According to PBEsol + Landauer transport, C at the Σ5 (310)[001] symmetric tilt grain boundary in fcc Cu (interstitial solute, areal density 4.95 nm⁻²) (remark: the same calculation in r2SCAN missed its lab check on pure metals' clean boundaries) has a specific resistance added to the clean boundary's of 0.539 fΩ m², a specific resistance of 0.690 fΩ m², a mean electron reflection probability of 44.2 % and a Landauer conductance per area of 0.6400 ×10¹⁵ S/m².

At the r2SCAN+rVV10 level, the antipolar Pbca phase of HfO2 with 6.25% of the cations replaced by Y, another 3.12% by Ce and 1.56% of the O atoms removed for charge compensation (σ = 0, single SQS configuration, Hf29Y2CeO63) shows a volume per cation site of 33.47 Å³.

At the transition-state theory on ωB97M-V//r2SCAN+rVV10 level, tricarbonyl(trimethylenemethane)ruthenium adsorbed on a full inhibitor layer of ethanol (bound by EtOH + OH* → C2H5O* + H2O; 4.7 per nm²), less one molecule per cell, on a-Ta2O5 (4.7 OH/nm²) (1.27 nm² of surface per supercell) (remark: not checked against measurements; one patch of a glass that a learned potential made; the slab has a lower form; with estimated vibrations) shows a Arrhenius activation energy of molecular desorption (250 °C) of 0.60 eV, a log10 of the rate constant of molecular desorption in s⁻¹ (150 °C) of 10.3, a log10 of the rate constant of molecular desorption in s⁻¹ (250 °C) of 11.7 and a log10 of the rate constant of molecular desorption in s⁻¹ (350 °C) of 12.7.

According to DFT-HSE06, the point defect V_Hf in monoclinic HfO2 [P2_1/c, monoclinic] (charge +1, spin 1/2, about C1 symmetry, nucleus: Hf with 7 O at 2.01 to 2.36 Å, 2.1 Å from the atom with the most spin) (remark: a lower, rearranged state exists; the state is in doubt; the isotropic part lacks core polarization) has a principal ¹⁷⁷Hf hyperfine value (smallest in size) of -31.8 MHz, a principal ¹⁷⁷Hf hyperfine value (middle in size) of -34.0 MHz and a principal ¹⁷⁷Hf hyperfine value (largest in size) of -35.6 MHz.

At the DFT-r2SCAN level, the bcc W(110) / 1 atomic plane of bcc Mo(110) / bcc W(110) junction (layers bottom-up, max. strain 0.4%, close-packed directions parallel) (remark: an idealized interface) shows an interlayer spacing (between the lower W and the Mo) of 2.23 Å and a shortest W-Mo distance (between the lower W and the Mo) of 2.74 Å.

According to DFT-r2SCAN, cation–anion codoped Pca2₁ HfO2 (Nb on 3.12% of cation sites, N on 1.56% of anion sites) (σ = 0, single SQS configuration, Hf31NbO63N) has a mean static permittivity (at fixed strain) of 22.3, a static permittivity along the long axis a (at fixed strain) of 19.4, a static permittivity along b (at fixed strain) of 24.4 and a static permittivity along the polar axis c (at fixed strain) of 23.1.

At the r2SCAN+rVV10 level, the otherwise bare (10-10) surface of β-Si3N4 with 4.5 Cl adatoms per nm² (periodic surface cell, 1.32 nm² in area) (remark: a rebuilt layer, which a real surface needn't reach) shows a number of broken back bonds in the cell of 3.

At the HISS level, regular indium-oxygen bond near the interface of amorphous Al2O3 on amorphous InGaZnO4 (3.3 Å into the amorphous InGaZnO4 from interface 2, total charge 0, reaction: In-O + NH3 → In-NH2 + H-O) (remark: one path at one site in one model; not checked against measurements) shows a forward barrier of 0.99 eV, a reverse barrier of 0.51 eV and a reaction energy (final less initial state) of 0.49 eV.

At the DFT (LDA) level, Pca2₁ Hf0.5Zr0.5O2 with 6.25% Fe on cation sites, compensated by vacancies on 1.56% of O sites (zero stress, one Hf15Zr15Fe2O63 SQS supercell, coherent switching, oxygen moving across the cation planes, Pbcm pathway) (remark: the same calculation in r2SCAN+rVV10 missed its lab check; real films switch at far lower fields) shows an intrinsic coercive field from the path's steepest slope (forward) of 14.5 MV/cm and an intrinsic coercive field from the path's steepest slope (backward) of 14.6 MV/cm.

At the transition-state theory on HSE06-D3(BJ)//r2SCAN+rVV10 level, the etch step (*CH2)2(*O)SiF + H2O(g) → (*CH2)(*O)SiF(OH) + *CH3 (H2O breaking the Si-C back bond; CH2 in place of two of the site's O neighbours) on α-cristobalite SiO2(101) with 4.9 single Si-OH groups per nm² (periodic surface cell, 1.63 nm² in area) (remark: r2SCAN+rVV10 missed its lab check on barriers) shows a log10 of the rate of crossing the barrier in s⁻¹ (from the gas at 1 Torr, per free site, 25 °C) of -27.0, a log10 of the rate of crossing the barrier in s⁻¹ (from the gas at 1 Torr, per free site, 250 °C) of -14.7, a log10 of the rate of crossing the barrier in s⁻¹ (from the gas at 1 Torr, per free site, 600 °C) of -8.1, a log10 of the rate constant of crossing the barrier in s⁻¹ (from the adsorbed state, 25 °C) of -25.4, a log10 of the rate constant of crossing the barrier in s⁻¹ (from the adsorbed state, 250 °C) of -9.3 and a log10 of the rate constant of crossing the barrier in s⁻¹ (from the adsorbed state, 600 °C) of -0.8.

At the LDA on r2SCAN+rVV10 geometries level, tetragonal-phase (P4mm) PbTiO3(001) with SrO-terminated SrRuO3(001) top and bottom contacts shorted together (17 cation planes thick, ending in TiO2, cubic perovskite SrRuO3 strained to fit the film, abrupt single-domain model, with Sn in place of all the outermost cations at its top interface, polarized away from the top interface) (remark: not checked against measurements; sensitive to spin; carriers spilled into the film in r2SCAN+rVV10, so barriers and fields reflect a pinned band edge, not the interface; sensitive to spin in the reference capacitor; carriers spilled into the film in r2SCAN+rVV10, so barriers and fields reflect a pinned band edge, not the interface in the reference capacitor) shows a shift of the top interface's electron barrier from the stoichiometric interface's of -0.16 eV.

At the DFT-r2SCAN level, Zn→Ru substitution (Zn in place of Ru) at the Σ3 (112)[1-10] symmetric tilt GB in CsCl-structure RuAl (areal solute density 1/0.87 nm⁻²) (remark: not checked against measurements; the host has moments that may be an artifact) shows a Rice-Wang change in the work of separation per solute atom (negative if embrittling) (solute at its most stable site on either fracture surface) of -1.19 eV, a change in the work of separation per area (solute at its most stable site on either fracture surface) of -0.22 J/m² and a free-surface segregation energy from a substitutional site in bulk RuAl (negative if bound) (solute at its most stable site on either fracture surface) of -1.51 eV.

According to DFT (LDA), layered hexagonal (held flat) Al0.83Sc0.17N with compensating vacancies on 4.17% of the cation sites and compensating vacancies on 4.17% of the N sites (σ = 0, single SQS configuration, Al38Sc8N46) (remark: not checked against measurements) has an energy relative to the wurtzite phase of 41.8 meV per formula unit.

According to binary-encounter-Bethe (BEB) theory on Hartree-Fock orbitals with an ωB97M-V threshold, gaseous Cu(OH)(Me-amd) (name: (N,N'-dimethylacetamidinato)(hydroxo)copper) (remark: not checked against measurements; Hartree-Fock's electronic state may differ from DFT's) has an electron-impact ionization rate coefficient (Maxwellian electrons, kT = 2 eV) of 5.6e-16 m³/s, an electron-impact ionization rate coefficient (Maxwellian electrons, kT = 3 eV) of 3.6e-15 m³/s, an electron-impact ionization rate coefficient (Maxwellian electrons, kT = 5 eV) of 2.1e-14 m³/s and an electron-impact ionization rate coefficient (Maxwellian electrons, kT = 10 eV) of 1.1e-13 m³/s.

According to RPA+rSE@PBEsol//r2SCAN+rVV10, EtOH adsorbed on Si(100)-(2×1), with one Cl on each dimer atom (non-dissociative adsorption, θ = 0.85 nm⁻²) (remark: not checked against measurements) has an adsorption energy (negative if bound) of -0.25 eV.

According to B3LYP-D4/C-PCM, the first transition state in the aqueous cleavage of the Si-Si bond of Si(SiH3)(OH)F-SiH3 (a cluster model of silicon) by F⁻ (3 further explicit waters, etchant at 1 mol/L, associative path; at this point: Si-F forms) has a Si-Si distance (bond to the leaving group) of 2.346 Å, a magnitude of the imaginary frequency of 49 cm-1, a Si-F distance (forming bond) of 2.185 Å and an angle between the forming bond and the bond to the leaving group of 79 degrees.